At the r2SCAN+rVV10 level, the reaction Ga-O + HCl → Ga-Cl + H-O of one molecule with one Ga-O bond in glassy InGaZnO4 (unperturbed glass, typical 1.84 Å Ga–O bond, attacked Ga bonded to 4 O, the O that leaves bonded to 2 Ga and 1 Zn at 115° and 122° to the bond) (remark: a learned potential made the glass) shows a Bader charge of the attacked Ga of 1.90 e and a Bader charge of the leaving O of -1.29 e.